First-principles data

amorphous ternary oxide containing indium and zinc in a mole ratio of 1 to 1, O atom (bonded to 1 In and 3 Zn; 2.98 Å from the defect) at an O vacancy (charge +2; the missing O was bonded to 4 In; nearest metals In at 2.2 Å, In at 2.3 Å, In at 2.4 Å, In at 2.8 Å and Zn at 3.2 Å) by LAK on r2SCAN geometries (remark: such values missed their lab check; a learned potential made the glass) => NQCC C_Q for ¹⁷O -0.93 MHz
amorphous ternary oxide containing indium and gallium in a mole ratio of 1 to 5, O atom (bonded to 3 In and 1 Ga; to 2 In and 1 Ga without the defect; 3.16 Å from the defect) at an O vacancy holding one H (charge -1; as H on metal; the missing O was bonded to 1 In and 2 Ga; nearest metals Ga at 1.7 Å, In at 1.9 Å, Ga at 2.1 Å, Ga at 3.1 Å and Ga at 3.6 Å) by HSE06 on r2SCAN geometries (remark: such values missed their lab check; a learned potential made the glass; metals trap two of the electrons, and in HSE06 such forms are almost never as stable as charge +1) => NQCC C_Q for ¹⁷O -3.75 MHz
In-Ga-Zn oxide (amorphous, 3:1:2 metal atomic ratio), O atom (bonded to 1 In and 2 Zn; 2.71 Å from the defect) at an O vacancy holding one H (charge -1; as H on metal; the missing O was bonded to 3 In and 1 Ga; nearest metals In at 2.0 Å, Ga at 2.1 Å, In at 2.2 Å, In at 2.2 Å and Zn at 3.3 Å) by HSE06 on r2SCAN geometries (remark: such values missed their lab check; a learned potential made the glass; it may ionize in a larger cell; metals trap two of the electrons, and in HSE06 such forms are almost never as stable as charge +1) => NQCC C_Q for ¹⁷O 4.28 MHz
In-Ga-Zn oxide (amorphous, 2:1:2 metal atomic ratio), O atom (bonded to 1 In and 2 Ga; 2.64 Å from the defect) at an O vacancy (charge +2; the missing O was bonded to 2 In, 1 Ga and 1 Zn; nearest metals Ga at 1.6 Å, Zn at 1.9 Å, In at 2.5 Å, In at 2.7 Å and In at 3.3 Å) by r2SCAN (remark: such values missed their lab check; a learned potential made the glass; includes a lasting rearrangement of the glass) => NQCC C_Q for ¹⁷O 6.66 MHz, η (EFG) 0.31
amorphous ternary oxide containing indium and gallium in a mole ratio of 1 to 1, O atom (bonded to 3 Ga; 3.93 Å from the defect) at an O vacancy (charge +2; the missing O was bonded to 1 In and 2 Ga; nearest metals Ga at 2.1 Å, In at 2.3 Å, Ga at 2.4 Å, Ga at 3.0 Å and In at 3.5 Å) by LAK on r2SCAN geometries (remark: such values missed their lab check; a learned potential made the glass) => NQCC C_Q for ¹⁷O 5.23 MHz
amorphous ternary oxide containing gallium and zinc in a mole ratio of 2 to 1, O atom (bonded to 2 Ga and 1 Zn at 1.83 to 1.96 Å) (the lower in coupling of 2 such), undefected host, quenched structure no. 8 by r2SCAN (remark: such values missed their lab check; a learned potential made the glass) => NQCC C_Q for ¹⁷O -4.78 MHz, η (EFG) 0.77
In-Ga-Zn oxide (amorphous, 1:3:6 metal atomic ratio), O atom (bonded to 1 Ga and 3 Zn; 3.06 Å from the defect) at an O vacancy (charge 0; the missing O was bonded to 1 Ga and 2 Zn; nearest metals Zn at 1.3 Å, Ga at 1.6 Å, Ga at 2.8 Å, Zn at 2.9 Å and Zn at 3.4 Å) by HSE06 on r2SCAN geometries (remark: such values missed their lab check; a learned potential made the glass; the sign means little, as η is near 1) => NQCC C_Q for ¹⁷O 3.00 MHz
amorphous ternary oxide containing indium and zinc in a mole ratio of 1 to 3, O atom (bonded to 1 In and 3 Zn; to 1 In and 4 Zn without the defect; 3.22 Å from the defect) at an O vacancy with one H 3.9 Å away (charge -1; as H on metal; the missing O was bonded to 1 In and 3 Zn; the metals nearest to the vacant site are Zn at 1.5 Å, Zn at 1.7 Å, Zn at 1.8 Å, Zn at 2.6 Å and Zn at 2.9 Å) by r2SCAN (remark: such values missed their lab check; a learned potential made the glass; metals trap two of the electrons, and in HSE06 such forms are almost never as stable as charge +1) => NQCC C_Q for ¹⁷O -3.40 MHz, η (EFG) 0.68
amorphous In-Ga-Zn oxide (In:Ga:Zn = 10:1:1), O atom (bonded to 3 In and 1 Ga; 2.75 Å from the defect) at an O vacancy holding one H (charge +1; as H on metal; the missing O was bonded to 2 Ga and 1 Zn; nearest metals Ga at 1.8 Å, Zn at 1.9 Å, Ga at 2.8 Å, Ga at 3.2 Å and In at 3.5 Å) by LAK on r2SCAN geometries (remark: such values missed their lab check; a learned potential made the glass) => NQCC C_Q for ¹⁷O -2.48 MHz
amorphous In-Zn oxide (In:Zn = 2:1), O atom (bonded to 3 In; 3.30 Å from the defect) at an O vacancy holding one H (charge -1; as H on metal; the missing O was bonded to 3 In; nearest metals In at 1.8 Å, In at 2.1 Å, In at 2.7 Å, In at 3.5 Å and In at 3.6 Å) by LAK on r2SCAN geometries (remark: such values missed their lab check; a learned potential made the glass; it may ionize in a larger cell; metals trap two of the electrons, and in HSE06 such forms are almost never as stable as charge +1) => NQCC C_Q for ¹⁷O 5.45 MHz
amorphous In-Ga-Zn oxide (In:Ga:Zn = 1:1:2), O atom (bonded to 1 Ga and 3 Zn; 3.36 Å from the defect) at an O vacancy (charge +2; the missing O was bonded to 1 Ga and 3 Zn; nearest metals Zn at 1.7 Å, Zn at 2.4 Å, Ga at 2.4 Å, Zn at 3.0 Å and Ga at 3.3 Å) by LAK on r2SCAN geometries (remark: such values missed their lab check; a learned potential made the glass; includes a lasting rearrangement of the glass) => NQCC C_Q for ¹⁷O 3.68 MHz
In-Ga-Zn oxide (amorphous, 1:4:1 metal atomic ratio), O atom (bonded to 3 Ga at 1.86 to 1.88 Å) (the higher in coupling of 2 such), undefected host, quenched structure no. 4 by HSE06 on r2SCAN geometries (remark: such values missed their lab check; a learned potential made the glass) => NQCC C_Q for ¹⁷O 6.63 MHz
In-Ga-Zn oxide (amorphous, 1:2:1 metal atomic ratio), O atom (bonded to 3 In; 3.09 Å from the defect) at an O vacancy holding one H (charge +1; as H on metal; the missing O was bonded to 2 In, 1 Ga and 1 Zn; nearest metals Zn at 2.0 Å, In at 2.2 Å, In at 2.3 Å, Ga at 2.5 Å and In at 3.3 Å) by LAK on r2SCAN geometries (remark: such values missed their lab check; a learned potential made the glass) => NQCC C_Q for ¹⁷O 4.80 MHz
amorphous ternary oxide containing gallium and zinc in a mole ratio of 1 to 5, O atom (neighbours Zn at 1.90 Å (which has 4 O), Zn at 1.92 Å (5 O), Zn at 1.96 Å (4 O); 2.74 Å from the defect) at an O vacancy holding two H (charge 0; as two H on metals; the missing O was bonded to 1 Ga and 3 Zn; nearest metals Ga at 1.6 Å, Zn at 2.1 Å, Zn at 2.2 Å, Zn at 3.0 Å and Zn at 3.5 Å) by LAK on r2SCAN geometries (remark: such values missed their lab check; a learned potential made the glass; includes a lasting rearrangement of the glass) => NQCC C_Q for ¹⁷O -3.93 MHz, η (EFG) 0.58
In-Ga-Zn oxide (amorphous, 2:1:3 metal atomic ratio), O atom (bonded to 3 Zn at 1.89 to 1.91 Å), undefected host, quenched structure no. 7 by HSE06 on r2SCAN geometries (remark: such values missed their lab check; a learned potential made the glass) => NQCC C_Q for ¹⁷O 4.60 MHz
amorphous ternary oxide containing indium and gallium in a mole ratio of 3 to 1, O atom (bonded to 3 In and 1 Ga; 3.21 Å from the defect) at interstitial H (charge -1; as H on metal; nearest metals In at 1.8 Å, In at 1.9 Å, In at 3.0 Å, In at 3.1 Å and In at 3.1 Å) by r2SCAN (remark: such values missed their lab check; a learned potential made the glass; usually not the lowest form at this charge) => NQCC C_Q for ¹⁷O 1.51 MHz, η (EFG) 0.80